Computed values

| compound | symmetry | case | method | volume per atom [Å3/atom] |
|---|---|---|---|---|
| VIn3O6 | R3, No. 146 | AFM, alternating (0001) planes | GGA-PBEsol | 12.0 |
| La2NiAl4Si2 | I4/mmm | - | r²SCAN | 19.7 |